Calculated properties

alpha-zirconium by r2SCAN (remark: without LO-TO splitting) -> maximum zone-center phonon frequency (no LO-TO splitting) 140 cm^-1
InCuGa<sub>2</sub>O<sub>4</sub> [P-6m2] by MACE-MPA-0+D3(BJ) (machine-learned potential) (remark: without LO-TO splitting) -> maximum zone-center phonon frequency (no LO-TO splitting) 689 cm^-1